crystal  space group  system  theory  remark  result
titanium trialuminide (TiAl3)  I4/mmm, no. 139  cobalt diffusion via vacancies, Al-site substitutional–vacancy pair, vacancy also on the Al site  RPBE on r²SCAN geometries  -  magnetic moment of Co (in the lowest state) 0.97 μB
the gas-phase dissociative ionization e⁻ + CH2(SiMe3)2 → (CH3)3SiCH2Si(CH2)(CH3)2⁺ (rearranged) + H + 2 e⁻  -  parent molecule: bis(trimethylsilyl)methane  B2GP-PLYP-D3(BJ)//ωB97X-D3(BJ)  not checked against measurements  thermochemical threshold energy at 0 K 10.03 eV
gaseous BiH2(NH2)  -  -  PBE0-D3(BJ)  -  dipole moment 1.32 D; HOMO energy -7.25 eV; calculated HOMO-LUMO gap 6.30 eV; zero-point energy 98.9 kJ/mol; standard entropy at 298 K 295 J/(mol K); harmonic wavenumber of the strongest infrared band 1768 cm-1
β-trisilicon tetranitride  -  Au_Si center, charge -2, spin 1/2, about C1 symmetry, nucleus: Au with 4 N at 2.04 to 2.16 Å, part of the defect and with the most spin  HSE06 hybrid DFT  -  net spin on the atom (in its Voronoi cell) 0.481 electrons; net p spin on the atom (in its PAW sphere) 0.040 electrons; net d spin on the atom (in its PAW sphere) 0.396 electrons
a-InGaZnO4 (low density, 4.75 g/cc)  -  In atom (with a share of the trapped electrons; neighbours O at 2.28 and 2.30 Å; nearest metal Zn at 3.39 Å; 3.65 Å from the defect) at an O vacancy holding one H (charge -1; as H on metal; the missing O was bonded to 2 In and 1 Ga; nearest metals Ga at 1.6 Å, In at 2.3 Å, Ga at 3.3 Å, In at 3.6 Å and In at 3.7 Å)  r2SCAN meta-GGA  a learned potential made the glass; metals trap two of the electrons, and in HSE06 such forms are almost never as stable as charge +1  gain of s electrons in the atom's sphere (relative to the same atom without the defect) 0.44
aqueous binding of C4H4O6²⁻ to [Ba(H2O)9]²⁺ yielding [Ba(C4H4O6)(H2O)7] + 2 H2O  -  ligand, in any protonation state: L-tartrate  ωB97M-V/C-PCM//B3LYP-D4 with no outer waters  the same calculation in ωB97M-V/SMD missed its lab check  log10 of the binding constant at 25 °C 5.2
the gas-phase dissociative ionization e⁻ + HfCp2H → HfCp2 + H⁺ + 2 e⁻  -  -  B2GP-PLYP-D3(BJ)//ωB97X-D3(BJ)  not checked against measurements; a ground state's spin is unsure  thermochemical threshold energy at 0 K 16.91 eV
ligand redistribution Rh(CH2CHCH2)3(g) + AlCl3(g) → Rh(CH2CHCH2)2Cl(g) + Al(CH2CHCH2)Cl2(g)  -  -  PW6B95-D3(BJ)//ωB97X-D3(BJ)  not checked against measurements  transition-state enthalpy at 298 K (relative to the separated reactants, singlet path, step 1 of 2) -61.3 kJ/mol